Computed values

Cd3ZnS3Te (space group P3m1) (+1.5% biaxial strain in the (0001) plane) was studied in BEEF-vdW, where its strain energy equals 2.474 meV atom⁻¹ and its avg. in-plane stress (+ = tension) equals 1.081 GPa.

Cs2TlCl3 (space group Immm) (-0.75% biaxial strain in the (001) plane) was studied in r2SCAN meta-GGA, where its strain energy equals 0.355 meV atom⁻¹ and its avg. in-plane stress (+ = tension) equals -0.194 GPa.

cubic ordered Cd0.75Zn0.25O (space group P-43m, No. 215) (+1% biaxial strain in the (110) plane) was studied in WC, where its strain energy equals 1.216 meV atom⁻¹ and its avg. in-plane stress (+ = tension) equals 1.350 GPa.

Within SevenNet-0 (machine-learned potential), trigonal BaLaAu2Sn2 (space group P-3m1, No. 164) (+1% uniaxial strain along [0001]) is found to have a strain energy of 0.226 meV atom⁻¹ and a stress along the uniaxial loading direction (positive for tension) of 0.245 GPa.